Computed values

- BaAuSn3 (I4mm): r2SCAN net magnetic moment μ 0.00 μ_B/atom
- Hf2ZrC2 (R-3m): r2SCAN net magnetic moment μ 0.00 μ_B/atom